{"compound": "In4Se3S", "space_group": "Cm", "system": "sheet, 1 layer", "method": "r2SCAN+D3(BJ)", "electron effective mass [electron masses]": 0.22}
{"compound": "BaTeS2", "space_group": "P-421m", "method": "PBE", "electron effective mass [electron masses]": 0.68}
{"compound": "WMo2S3Se3", "space_group": "Cm", "system": "sheet, 2 layers", "method": "PBE+D3(BJ)", "remark": "doubtful", "electron effective mass [electron masses]": 0.72}
{"compound": "GaAl2In2Sb5", "space_group": "Cm", "method": "PBE+D4", "electron effective mass [electron masses]": 0.03}